In1 K1 O6 Te2 [Pnma], on the r2SCAN structure
functional: G0W0 and the Bethe-Salpeter equation, for the lowest exciton, which may be dark or indirect
calculated optical gap: 4.31 eV

rock-salt LaS [Fm-3m]
functional: BEEF-vdW
remark: the same as its TO mode, since it is a metal in this method
LO phonon at Γ: 248 cm⁻¹